Simulation summary

When an isolated pair of neutral Nb and W atoms (lowest electronic state found, relative to the separate atoms) is calculated with scalar-relativistic Hartree-Fock (remark: not checked against measurements), the interaction energy (0.35 Å apart) is 10187.0 eV, the interaction energy (0.4 Å apart) is 6990.0 eV, the interaction energy (0.45 Å apart) is 4900.2 eV, the interaction energy (0.5 Å apart) is 3450.5 eV, the interaction energy (0.6 Å apart) is 1819.3 eV and the interaction energy (0.7 Å apart) is 1038.6 eV.